Crystal & Space group & Functional & Occupation n_5p per Ba atom & Band center ε_5p − E$_{VBM}$ of occupied Ba states [eV] & Occupation n_5d per Ir atom & Band center ε_5d − E$_{VBM}$ of occupied Ir states [eV] & Occupation n_2p per O atom & Band center ε_2p − E$_{VBM}$ of occupied O states [eV] \\
\hline
LiBa$_{3}$IrO$_{6}$ & No. 15 & DFT (r2SCAN) & 5.8 & -11.91 & 6.3 & -4.32 & 5.1 & -2.97 \\